Computed values

AgAlO8S2 (C2/m)
functional: r²SCAN
theoretical smallest direct gap: 4.289 eV

Sc2AuAl (P4/mmm)
functional: vdW-DF3-opt1
theoretical band gap: 0.00 eV

ordered In1.5Ga0.5NAs (Cm)
functional: SevenNet-l3i5 (machine-learned potential)
volume: 20.3 Å³/atom

AlBaLaO4 (Imma)
functional: PBE0
theoretical band gap: 4.22 eV

ordered Cd0.5Hg0.5S (Pna21), biaxially strained by +1.5% in the (001) plane, cell otherwise fixed
functional: HSE
theoretical smallest direct gap: 1.242 eV
hole mass (harmonic mean over directions): 0.287 m_e
energy relative to the unstrained cell: 4.734 meV/atom
mean in-plane stress, positive in tension: 1.908 GPa

Ag2O4SiZn (I-4)
functional: SevenNet-0 (machine-learned potential)
energy of formation: -1.45 eV/atom

Al3AsBP3 (P3m1)
functional: HSE
theoretical band gap: 1.33 eV

C2N2O6S2 (C2/c), under an applied pressure of 6 GPa
functional: r2SCAN+D3(BJ)-ATM
theoretical smallest direct gap: 4.086 eV